DFT results

Q: What does GGA-PBE give for the (10-10) surface of 2H-AlP (film thickness 10.1 Å)?
A: The ionization energy is 5.70 eV.

Q: What does GGA-PBEsol give for the P_S defect in CsLi3S2 in P-3m1 (1 in every 12 substituted) (remark: doubtful: it includes the strain energy of another functional's geometry)?
A: The substitutional energy is 3.49 eV.

Task: estimate the GGA-PBEsol result for the (001) surface of naquite (FeSi) (film thickness 11.1 Å) (remark: doubtful).
Answer: surface energy 2.58 J/m²

Q: What does r²SCAN give for the Fe_Co defect in Co2NiSi6 in P-3m1 (Fe doping level: 25%)?
A: The density of electronic states g(E) within roughly 0.4 eV on either side of the Fermi level is 0.308 states/eV per atom.

Task: estimate the PET-OMat-S (machine-learned potential) result for GaAlNAs in P3m1.
Answer: volume 17.1 Å³/atom

Task: estimate the optB88-vdW result for FeB-type TiSi in Pnma.
Answer: density of electronic states g(E) within roughly 0.2 eV on either side of the Fermi level 0.303 states/eV per atom

Task: estimate the GGA-PBEsol result for Al3As2Sb in I-4m2.
Answer: unit-cell parameter a 4.128 angstrom, cell length c 17.49 angstrom, density 3.929 g/cm3, mean distance to the closest neighbouring atom 2.505 angstrom and average distance from Sb to its 4 nearest neighbors 2.619 angstrom

Task: estimate the SevenNet-0 (machine-learned potential) result for CrMoN2 in P63/mmc.
Answer: shear modulus (VRH average) 93.78 GPa, E_VRH 255.7 GPa, single-crystal elastic constant C11 543.2 GPa, single-crystal elastic constant C12 266.6 GPa, single-crystal elastic constant C13 150.9 GPa and single-crystal elastic constant C33 588.5 GPa

Task: estimate the GGA-PBEsol result for the Ge_i⁰ defect in Ge (32-atom supercell).
Answer: largest displacement of a host atom 0.150 angstrom

Task: estimate the GGA-PBE result for the (010) surface of MnFe2Co in Imm2 (film thickness 4.0 Å).
Answer: mean distance to the closest neighbouring atom 2.378 angstrom, vertical distance between the film's topmost and bottommost nuclei 2.431 angstrom and shortest interatomic distance 2.342 angstrom

Task: estimate the HSEsol result for a 2D slab of SnPtSe4 in C2/m (1 ML).
Answer: calculated minimum vertical band gap 1.888 eV

Task: estimate the vdW-DF result for the Te_As defect in beta-BaZn2As2 in I4/mmm (1 in every 10 substituted) (remark: doubtful: it includes the strain energy of another functional's geometry).
Answer: substitutional energy 0.48 eV

Q: What does PET-MAD-S 1.6 (machine-learned potential) give for the (010) surface of Mg2Cu in Fddd (film thickness 8.9 Å)?
A: The surface energy is 1.13 J/m².

Task: estimate the PBE+D4 result for the (11-20) surface of β-TeO3 (film thickness 12.6 Å).
Answer: ionization energy 8.64 eV

Q: What does GGA-PBEsol give for the v_Nb⁰ defect (site 1 of 2) in TiTa3Nb2N6 in Pm (24-atom supercell)?
A: The mean radial displacement of the defect's first coordination shell (positive outward) is 0.066 angstrom and the largest displacement of a host atom is 0.070 angstrom.

Q: What does PW91 give for Cd5SSe2Te2 in R3m (remark: doubtful: it includes the strain energy of another functional's geometry)?
A: The enthalpy of formation is -0.53 eV per atom.

Task: estimate the PET-MAD-S 1.6 (machine-learned potential) result for the (010) surface of ThReB4 in Cmmm (film thickness 4.8 Å).
Answer: surface energy 2.46 J/m²

Q: What does GGA-PBE give for the (001) surface of C38-type MnAlGe (film thickness 17.5 Å)?
A: The work function Φ is 4.59 eV.

Task: estimate the PET-OMat-S (machine-learned potential) result for Cs5KZnSe4 in Cc.
Answer: volume 41.0 Å³/atom

Task: estimate the GGA-PBEsol result for the (11-20) surface of In2AlAs2Sb in P3m1 (film thickness 8.6 Å).
Answer: E_vac − E_CBM 4.02 eV

Q: What does AM05 give for the (001) surface of MnP-type NiSi in Pnma (8.4 Å film) (remark: doubtful: it includes the strain energy of another functional's geometry)?
A: The surface energy is 2.23 J/m².

Task: estimate the r²SCAN result for the (100) surface of In2AlAs3 in I-4m2 (film thickness 10.5 Å).
Answer: ionization energy 5.20 eV

Task: estimate the GGA-PBEsol result for the (11-20) surface of Ba2N in R-3m (film thickness 7.9 Å).
Answer: surface energy 0.25 J/m²

Task: estimate the GGA-PBEsol result for the (11-20) surface of MgCdTe2 in R3m (film thickness 9.2 Å).
Answer: surface energy 0.32 J/m²

Task: estimate the GGA-PBE result for the (11-20) surface of Si2CGe in R3m (film thickness 5.2 Å).
Answer: surface energy 0.64 J/m²

Q: What does GGA-PBEsol give for InAlPAs in R3m?
A: The calculated minimum vertical band gap is 1.164 eV.

Q: What does LDA (VWN) give for a (110) film of InBi (about 10 Å thick, with As for the outermost Bi)?
A: The calculated minimum vertical band gap is 0.147 eV.

Q: What does PET-OMAD-S (machine-learned potential) give for Hg4SnGeSe8 in C2?
A: The K0 is 31 GPa.

Q: What does LDA give for the v_Te⁰ defect in Ge4SSe2Te in Pm (32-atom supercell)?
A: The calculated largest gap near EF is 0.490 eV and the calculated energy separation between the highest filled and lowest empty states is 0.490 eV.

Q: What does GGA-PBEsol give for ScAlB2N4 in Pm?
A: The density is 3.650 g/cm3, the mean distance to the closest neighbouring atom is 1.653 angstrom, the unit-cell parameter a is 4.431 angstrom, the unit-cell parameter b is 2.870 angstrom, the cell length c is 5.356 angstrom and the conventional unit cell angle β is 92.24 °.

Task: estimate the rev-vdW-DF2 result for a sheet of SnTe in R-3m (2 layers).
Answer: ionization energy 4.53 eV

Task: estimate the GGA-PBEsol result for the (11-20) surface of BaSi2 in P6/mmm (4.1 Å film).
Answer: work function Φ 3.29 eV